Formula & Space group & Case & Method & Result \\
\hline
NiGeTeO6 & P42nm, #102 & gap: HSE06, wavelength: 413, thickness: 200 & r2SCAN+U with independent particles and HSE06's gap, at long wavelengths & long-wave refractive index by independent particles 2.02; long-wave birefringence by independent particles 0.089 \\
La2MgSnO6 (lanthanum magnesium tin oxide) & P21/c, #14 & (10-1) face & r2SCAN & surface energy 1.38 J/m² \\